trigonal NiAuGa2 (P-3m1) / r²SCAN / ΔH_f: -0.26 eV/atom
tetragonal EuBi2O4Cl (P4/mmm) / GGA-PBE / bulk modulus K: 62 GPa
rhombohedral KIrS2 (R-3m) / GGA-PBE / V/N: 20.4 Å^3/atom
NaFeO2 (Ima2) / HSE / HSE06 mean altermagnetic band splitting: 0.053 eV